Q: What does HSE06 on r2SCAN geometries give for a Zn atom (bonded to 4 O; 3.96 Å from the defect) at an O vacancy holding one H (charge -1; as H on metal; the missing O was bonded to 2 In, 1 Ga and 1 Zn; nearest metals Zn at 1.7 Å, Ga at 1.7 Å, In at 2.0 Å, In at 2.3 Å and Zn at 3.2 Å) in amorphous InGaZnO4 (cooled at 3 K/ps) (remark: such values missed their lab check; a learned potential made the glass; it may ionize in a larger cell; metals trap two of the electrons, and in HSE06 such forms are almost never as stable as charge +1)?
A: The QCC C_Q for Zn-67 is -21.6 MHz.